Calculated properties

## Se₃S₂ (space group Cc)
r2SCAN and r2SCAN+rVV10 results
low-frequency dielectric constant: 5.7

## Mn₂Ge₃O₈ (space group C2/m)
r2SCAN+U results
E above hull: 4 meV/atom
crystallographic density D_x: 5.43 g/cm^3

## Nb₃Se₄ (space group P6₃/m)
DFT-r2SCAN results
S11 + S12 at 0 K: 9.40 1/TPa
0 K compliance matrix element S13: -3.36 1/TPa
0 K compliance matrix element S33: 8.37 1/TPa

## SrLa₄Si₃O₁₃ (space group P6₃)
DFT-r2SCAN results
maximum thickness-shear-mode (TSM) coupling coefficient k²: 0.1 %
maximum clamped-film piezoelectric constant e_31,f: 0.17 C/m²
highest figure of merit for piezoelectric energy harvesting: 0.24 GPa